DFT results

At the r2SCAN+rVV10 level, calcium palladium silver antimonide (Ca<sub>2</sub>Pd<sub>4</sub>AgSb<sub>3</sub>) [P-4m2, tetragonal] (remark: doubtful) shows a density of states N(E) averaged over approximately E<sub>F</sub> ± 0.2 eV of 0.398 states/eV per atom.